Simulation summary

With DFT-r2SCAN, we obtain for SrAu2(SO4)4 (space group C2/c) an energy separation between the two highest valence bands of 0.00 eV.

Calculations on Ca₂ZnSbP (space group P2₁/m) with r2SCAN+rVV10 yield an energy separation between the two highest valence bands of 0.63 eV.

Calculations on K2Ti2S5 (space group C2/c) with DFT-r2SCAN yield an energy separation between the two highest valence bands of 0.00 eV.

Calculations on (NH₄)₂S₂O₈ (space group P2₁/c) with r2SCAN+rVV10 yield an energy separation between the two highest valence bands of 0.00 eV.